Computed values

Calculations on As1 Ga1 Ni5 in P4/mmm, #123 (at the lattice parameters of Ni5MgAs) with rMS-RPBEl yield a calculated band gap E_g of 0.0 eV.

Calculations on C2 Mg1 in P42/mnm, #136 (+0.75% biaxial strain parallel to (110)) with rSCAN yield a calculated band gap E_g of 3.0 eV.

With r2SCAN+rVV10, we obtain for Al2 Co1 Cu1 Ni1 in P3m1, #156 (12 GPa) a calculated band gap E_g of 0.0 eV.

Calculations on a 2D slab of ordered In0.75Ga0.25Te (uniaxially strained by +1.5% along a shortest lattice vector, transverse dimensions unchanged) with HSE06@PBE yield a calculated band gap E_g of 1.8 eV.